DFT results

vdW-DF-cx run on Sn₃SiS₄Se₄ (space group P2/m), -0.75% biaxial strain parallel to (100) finished: calculated energy band gap = 0.65 eV
HSE06 run on AlGa₄Sb₂As₃ (space group Imm2) finished: calculated energy band gap = 1.03 eV